r2SCAN meta-GGA run on orthorhombic Br₃KSn (Cmcm), (100) facet, film 4.3 angstroms in thickness finished: CBM depth below vacuum = 2.46 eV